Q: What does LDA on r2SCAN+rVV10 geometries give for a vacuum-separated Hf0.5Zr0.5O2 (-111) slab containing 6 cation layers and constructed from the monoclinic structure (space group P21/c) (Hf and Zr in alternate planes, with 2 H2O taken up on each face, doped with 1 Ge for Hf per 44 Å² cell, dopants in the second cation layer at the face with the higher vacuum level before doping) (remark: the same calculation in r2SCAN+rVV10 missed its lab check)?
A: The E_seg(Ge) vs. slab center, negative means segregation is favored is -0.124 eV per Ge.